An ordered alloy with P substituting for 1 of 16 Cu atoms in Cu in Fm3̄m (neutral Cu₁₅P cell of space group Im-3m, uniaxial tension along [110], other stress components relaxed) was studied in DFT (r2SCAN), where its lateral strain in the [001] direction at 1% elongation equals -0.9 %, its lateral strain in the [001] direction at 2.5% elongation equals -2.2 %, its lateral strain in the [001] direction at 5% elongation equals -4.6 %, its lateral strain in the [001] direction at 6.2% elongation equals -5.9 %, its lateral strain in the [001] direction at 7.5% elongation equals -7.3 % and its lateral strain in the [001] direction at 8.8% elongation equals -8.8 %. Within DFT (r2SCAN), an ordered alloy with Mg on 1 of 16 W sites in W in Im-3m (neutral W15Mg cell of symmetry Pm-3m, in tension along [100], other stresses relaxed) is found to have a lateral strain in the [010] direction at 15% elongation of -4.5 %, a lateral strain in the [010] direction at 17.5% elongation of -5.4 % and a lateral strain in the [010] direction at 20% elongation of -6.4 %. An ordered alloy with S on 1 of 8 P sites in InP in F-43m (neutral In8P7S cell of symmetry F-43m, in tension along [111], other stresses relaxed) was studied in DFT (r2SCAN), where its strain perpendicular to both the pulling direction and [11̄0] at 13.8% axial extension equals -2.7 %, its strain perpendicular to both the pulling direction and [11̄0] at 14.4% axial extension equals -2.7 %, its strain perpendicular to both the pulling direction and [11̄0] at 14.7% axial extension equals -2.7 % and its strain perpendicular to both the pulling direction and [11̄0] at 15% axial extension equals -2.7 %. Within DFT (r2SCAN), VSi2 in P6222 (C40 structure, in tension along [2-1-10], other stresses relaxed) (remark: run without spin, though a magnetic state lies lower at the highest stress) is found to have a strain perpendicular to both the pulling direction and [0001] at 1% axial extension of -0.1 %, a strain perpendicular to both the pulling direction and [0001] at 2.5% axial extension of -0.2 %, a strain perpendicular to both the pulling direction and [0001] at 5% axial extension of -0.4 %, a strain perpendicular to both the pulling direction and [0001] at 7.5% axial extension of -0.6 %, a strain perpendicular to both the pulling direction and [0001] at 10% axial extension of -0.6 % and a strain perpendicular to both the pulling direction and [0001] at 12.5% axial extension of -0.7 %. Within DFT (r2SCAN), orthorhombic Mo₂C in Pbcn (ζ-Fe₂N structure type, a < c < b setting, uniaxial tensile stress along [100] with all other stress components relaxed to zero) is found to have a strain perpendicular to both the pulling direction and [010] at 13.8% axial extension of -3.7 %, a strain perpendicular to both the pulling direction and [010] at 15% axial extension of -3.3 %, a strain perpendicular to both the pulling direction and [010] at 15.3% axial extension of -2.5 %, a strain perpendicular to both the pulling direction and [010] at 15.6% axial extension of -2.0 %, a strain perpendicular to both the pulling direction and [010] at 16.2% axial extension of -1.9 % and a strain perpendicular to both the pulling direction and [010] at 17.5% axial extension of -1.8 %. Within DFT (r2SCAN), rhombohedral Ga₂O₃ in R3̄c (corundum-type, [21̄1̄0] tensile loading, remaining stresses kept at zero) is found to have a lateral strain in the [011̄0] direction at 1% elongation of -0.4 %, a lateral strain in the [011̄0] direction at 2.5% elongation of -0.9 %, a lateral strain in the [011̄0] direction at 5% elongation of -1.7 %, a lateral strain in the [011̄0] direction at 7.5% elongation of -2.3 % and a lateral strain in the [011̄0] direction at 10% elongation of -2.8 %. Within DFT (r2SCAN), tetragonal MgF₂ in P4₂/mnm (rutile type, tensile loading in the [110] direction, transverse and shear stresses relaxed) is found to have a lateral strain in the [001] direction at 1% elongation of -0.3 %, a lateral strain in the [001] direction at 2.5% elongation of -0.7 %, a lateral strain in the [001] direction at 5% elongation of -1.3 % and a lateral strain in the [001] direction at 7.5% elongation of -1.8 %. cubic BeSe in F4̄3m (under [110] uniaxial tensile stress) was studied in DFT (r2SCAN), where its strain perpendicular to both the pulling direction and [001] at 1% axial extension equals 0.0 %, its strain perpendicular to both the pulling direction and [001] at 2.5% axial extension equals 0.0 %, its strain perpendicular to both the pulling direction and [001] at 5% axial extension equals -0.1 %, its strain perpendicular to both the pulling direction and [001] at 7.5% axial extension equals -0.1 %, its strain perpendicular to both the pulling direction and [001] at 10% axial extension equals -0.1 % and its strain perpendicular to both the pulling direction and [001] at 12.5% axial extension equals -0.1 %.